Computed values

Calculations on cubic Ba2BiTaO6 [Fm-3m, #225] with AM05 yield an energy per atom referenced to the Pmm2 structure of -92.26 meV per atom.